La$_{2}$Ni$_{4}$Ga$_{3}$Ge (P-4m2) / r²SCAN / unscreened plasma energy of the conduction electrons: 3.91 eV / lowest bare plasma energy over all polarisations: 2.73 eV / lowest volume plasmon energy E$_{p}$: 13.51 eV / plasmonic figure of merit −ε′/ε″ at 633 nm: 0.38 / absorptance averaged over the solar spectrum in the opaque limit: 39 % / daylight transmittance of a 10 nm film: 32 %
Ca$_{3}$PtGa$_{3}$Si$_{2}$ (P-62m) / r²SCAN / unscreened plasma energy of the conduction electrons: 3.42 eV / lowest bare plasma energy over all polarisations: 2.88 eV / lowest volume plasmon energy E$_{p}$: 13.94 eV / absorptance averaged over the solar spectrum in the opaque limit: 47 % / daylight transmittance of a 10 nm film: 19 % / width of the photon-energy range with hyperbolic dispersion: 0.00 eV
Pt2CuB2 (I4/mmm) / r²SCAN / unscreened plasma energy of the conduction electrons: 5.59 eV / lowest bare plasma energy over all polarisations: 3.36 eV / lowest volume plasmon energy E$_{p}$: 19.01 eV / absorptance averaged over the solar spectrum in the opaque limit: 46 % / daylight transmittance of a 10 nm film: 21 % / width of the photon-energy range with hyperbolic dispersion: 0.26 eV
Mg$_{6}$GaBi (Amm2) / r²SCAN / unscreened plasma energy of the conduction electrons: 5.75 eV / lowest bare plasma energy over all polarisations: 5.22 eV / lowest volume plasmon energy E$_{p}$: 11.80 eV / plasmonic figure of merit −ε′/ε″ at 633 nm: 1.2 / absorptance averaged over the solar spectrum in the opaque limit: 19 % / daylight transmittance of a 10 nm film: 15 %